Sc$_{2}$Co$_{3}$Ga$_{5}$ (010) (space group Ibam); r²SCAN; work function 4.1 eV